Simulation summary

## LaCrCl2F4 in I4/mmm, +1% biaxial strain in the (001) plane
DFT-LDA results
computed band gap: 1.24 eV

## CaY3Al8 in R3m, #160, -3% biaxial strain parallel to (0001)
AM05 results
computed band gap: 0.00 eV